Simulation summary

## NaAu3S2 (space group C2/m)
DFT (PBE) results
mean distance d$_{avg}$ of the 9 nearest atoms from the Na site: 3.195 angstrom